DFT results

hBN with C on B(0,0) N(0,0) and O on N(-1,0) and Be on B(1,0) at (+0.7, +0.7)% strain
functional: ΔSCF with r2SCAN
E(triplet) − E(ground state): 2.85 eV